Calculated properties

YGa5N6 (Cm) by DFT-PBE (remark: doubtful: it includes the strain energy of another functional's geometry) -> formation energy -0.53 eV per atom
monoclinic ErNbMo₂ (P2/m, no. 10) by DFT-PBEsol -> formation energy 0.28 eV per atom
V2S3Se (P-3m1) by DFT (LDA) (remark: doubtful: it includes the strain energy of another functional's geometry) -> formation energy -1.06 eV per atom
InAlSn4P2 (P-6m2) by DFT-PBEsol -> formation energy 0.03 eV per atom
monoclinic C₇Si₅ (Cm, no. 8) by SevenNet-0 (machine-learned potential) -> formation energy 0.46 eV per atom
monoclinic In₂Ga₂AsPSb₂ (Pm, no. 6) by DFT-PBE -> formation energy -0.16 eV per atom
rhombohedral BeGeAs₂ (R3m, no. 160) by DFT-PBEsol -> formation energy -0.07 eV per atom
rhombohedral In₃Al₂As₄Sb (R3m, no. 160) by DFT-PBE -> formation energy -0.25 eV per atom
W2SSe3 (P-6m2), P-6m2 order with 15% unlike pairs by PBE+D3(BJ) -> formation energy -0.64 eV per atom
tetragonal CePt₂Si₂ (P4/nmm, no. 129) by PET-OMat-S (machine-learned potential) -> formation energy -1.09 eV per atom
hexagonal ordered Hg₀.₅Cd₀.₅Se (P6₃mc, no. 186) by PBE+D3(BJ) -> formation energy -0.37 eV per atom
hexagonal ScCuCr₃O₈ (P6₃mc, no. 186) by PBE+U -> formation energy -2.26 eV per atom
Hf3ReS8 (Pmm2) by DFT-PBE (remark: doubtful: it includes the strain energy of another functional's geometry) -> formation energy -1.10 eV per atom
orthorhombic Ba₂BiNbO₆ (Amm2, no. 38) by DFT-PBEsol (remark: doubtful: it includes the strain energy of another functional's geometry) -> formation energy -2.50 eV per atom
cubic BaLaTi₂O₆ (Fm3̄m, no. 225) by DFT (LDA) -> formation energy -3.58 eV per atom
trigonal Co₂PdSi₆ (P3̄m1, no. 164) by DFT-r2SCAN (remark: doubtful: it includes the strain energy of another functional's geometry) -> formation energy -0.34 eV per atom
orthorhombic MgCdHg₂Te₄ (Pmm2, no. 25) by DFT-PBE -> formation energy -0.43 eV per atom
hexagonal BN (boron nitride) (P6̄m2, no. 187) by PET-OMat-S (machine-learned potential) (remark: doubtful: it includes the strain energy of another functional's geometry) -> formation energy 1.26 eV per atom [expt.: BN (c-BN (cubic)): formation enthalpy = -266.8 kJ/mol (298 K, fluorine bomb calorimetry)]
orthorhombic CuZnO₂ (Pmma, no. 51) by r²SCAN+rVV10 (remark: doubtful: it includes the strain energy of another functional's geometry) -> formation energy -0.85 eV per atom
Pb2SeTe (P4/mmm) by PET-OMat-S (machine-learned potential) -> formation energy -0.46 eV per atom
trigonal VWS₃Se (P3m1, no. 156) by DFT (LDA) (remark: doubtful: it includes the strain energy of another functional's geometry) -> formation energy -0.97 eV per atom
PbSnSeTe (P4/mmm) by DFT-PBE -> formation energy -0.37 eV per atom
3R-tungsten disulfide by SevenNet-l3i5 (machine-learned potential) (remark: doubtful: it includes the strain energy of another functional's geometry) -> formation energy -0.82 eV per atom [expt.: WS2 (hexagonal, P63/mmc): formation enthalpy = -259.4 kJ/mol (298 K)]
CdZn3O4 (P3m1) by DFT-PBEsol (remark: doubtful: it includes the strain energy of another functional's geometry) -> formation energy -1.30 eV per atom